rev-vdW-DF2 run on AlH2(EtCp) adsorbed on Al-terminated NiAl(100) (remark: an adsorbate's ring lies on the surface, and has nearly left its metal) finished: nearest-neighbour distance from adsorbate Al to surface Al = 2.63 Å, shortest Al-Ni distance (adsorbate Al, surface Ni) = 2.66 Å, shortest C-Al distance (adsorbate C, surface Al) = 2.04 Å, shortest H-Al distance (adsorbate H, surface Al) = 1.76 Å, longest C-C bond length in the adsorbate = 1.57 Å, Al–C bond length in the adsorbate = 1.95 Å
rev-vdW-DF2 run on Al(N(CH3)2)Br2 adsorbed on Al-terminated D023-ZrAl3(110) finished: nearest-neighbour distance from adsorbate Al to surface Al = 2.84 Å, shortest Al-Zr distance (adsorbate Al, surface Zr) = 2.87 Å, shortest Br-Al distance (adsorbate Br, surface Al) = 2.53 Å, shortest N-Al distance (adsorbate N, surface Al) = 2.02 Å, longest Al–Br bond in the adsorbed species = 2.60 Å, Al–N bond length in the adsorbate = 1.99 Å
rev-vdW-DF2 run on atomic Al adsorbed on Al/Rh-terminated RhAl(110) precovered with 5.9 Al(CH3) per nm², surface cell area 1.01 nm² finished: nearest-neighbour distance from adsorbate Al to surface Al = 2.58 Å, shortest Al-Rh distance (adsorbate Al, surface Rh) = 2.61 Å
rev-vdW-DF2 run on AlCl3 adsorbed on Al-terminated γ-TiAl(110) precovered with 8.8 CH3 per nm², surface cell area 1.37 nm² (remark: the surface itself rearranges; the layer rearranges into a lower form than its reference; the layer has a lower arrangement that the search missed; the search may have missed a lower arrangement of the layer; may include a further rebuilding of the surface; the layer is metastable) finished: nearest-neighbour distance from adsorbate Al to surface Al = 2.75 Å, shortest Al-Ti distance (adsorbate Al, surface Ti) = 2.77 Å, shortest Cl-Al distance (adsorbate Cl, surface Al) = 2.32 Å, longest Al–Cl bond in the adsorbed species = 2.40 Å